Calculated properties

Q: What does hybrid DFT (HSE06) give for C_Si near the interface of SiO₂ with the polar (0001) and (000-1) faces of 4H-SiC (SiC side of interface 2 between C-face 4H-SiC(0001̄) and SiO₂, depth 1.4 Å, site with bonds to 4 C) (remark: one site in one model; one charge is only metastable; this method missed its lab check; includes rebonding)?
A: The ε_vert(-1 → 0) − E_VBM of 4H-SiC is 1.35 eV, the Franck-Condon shift in the final state of the -1 → 0 charge transition is 2.29 eV and the ΔQ (0/-1) is 7.2 amu^½ Å.

Q: What does hybrid DFT (HSE06) give for an O vacancy near the interface of Al2O3 on 4H-SiC(0001) (4.8 Å into the amorphous Al2O3 from interface 1, the Si face, (0001), of 4H-SiC against Al2O3, at a site bonded to 4 Al) (remark: one site in one model; a metastable level; this method missed its lab check; includes rebonding)?
A: The ε_vert(+1 → 0) − E_VBM of 4H-SiC is 3.18 eV, the Franck-Condon shift in the final state of the +1 → 0 charge transition is 1.76 eV and the ΔQ (+1/0) is 8.3 amu^½ Å.